First-principles data

We ran DFT (r2SCAN) on Fe substituting for Ta (site 1 of 2) in BiTaO4 [P-1] (1 in 4) (remark: doubtful: two programs disagree under PBEsol) and found that its substitution energy is 7.7 eV.
When S replacing As (S_As) (site 3 of 4) in In2Al5P3As4 [No. 160] (1 of 12 replaced) is calculated with r²SCAN+SOC (remark: doubtful: it includes the strain energy of another functional's geometry), the substitution energy is 0.5 eV.
We ran optB88-vdW on Ir substituting for Co (site 1 of 3) in RhCo7 [P-6m2] (1 in 21) (remark: doubtful: it includes the strain energy of another functional's geometry) and found that its substitution energy is 0.0 eV.
When P replacing B (P_B) in Fe7B3 [No. 186] (1 of 12 replaced) is calculated with DFT (r2SCAN) (remark: doubtful: it includes the strain energy of another functional's geometry), the substitution energy is -0.1 eV.
When W replacing Ti (W_Ti) in HfTiCu2Ge4 [No. 99] (1 of 4 replaced) is calculated with DFT-PBEsol, the substitution energy is 1.6 eV.
When Au substituting for Cu (next to 7 La and 2 Ru) in La4RuCu3 [Pmm2] (1 in 12) is calculated with PET-OMat-S (machine-learned potential), the substitution energy is -1.2 eV.
When Pb replacing Al (Pb_Al) (14-fold site) in PtNi2Al3 [No. 123] (1 of 12 replaced) is calculated with DFT-PBEsol (remark: doubtful), the substitution energy is 2.7 eV.
When As replacing Ge (As_Ge) in Cr3Ge [No. 223] (1 of 8 replaced) is calculated with hybrid DFT (HSE06), the substitution energy is -0.1 eV.
We ran hybrid DFT (HSE06) on Al replacing Sn (Al_Sn) in Ta3Sn [No. 223] (1 of 16 replaced) and found that its substitution energy is -0.1 eV.
We ran SOGGA on Hg replacing Al (Hg_Al) (next to 5 Al, 4 Co and 1 Sc) in ScCo4Al8 [No. 71] (1 of 16 replaced) (remark: doubtful: it includes the strain energy of another functional's geometry) and found that its substitution energy is 1.1 eV.
When Sb replacing S (Sb_S) in chalcopyrite copper aluminium disulphide (1 of 16 replaced) is calculated with DFT-PBEsol (remark: doubtful), the substitution energy is 3.0 eV.
When Cu substituting for Ru (site 2 of 3) in La2Ru3CoGa4 [C222] (1 in 9) is calculated with DFT-PBEsol, the substitution energy is -0.2 eV.
We ran DFT (LDA) on Rh replacing Ta (Rh_Ta) in tantalum tetratelluride (TaTe4) [No. 15] (1 of 6 replaced) (remark: doubtful: it includes the strain energy of another functional's geometry) and found that its substitution energy is 1.9 eV.
When Sn replacing Se (Sn_Se) in 2H-tungsten(IV) selenide [No. 194] (1 of 16 replaced) is calculated with HSE06+D3(BJ) (remark: doubtful: it includes the strain energy of another functional's geometry), the substitution energy is 3.5 eV.
When Te replacing Br (Te_Br) in HPbSeBr [No. 12] (1 of 6 replaced) is calculated with rVV10, the substitution energy is 2.3 eV.
We ran DFT (r2SCAN) on Ca substituting for Ba in Ba2SrAu [P4/mmm] (1 in 16) and found that its substitution energy is 0.1 eV.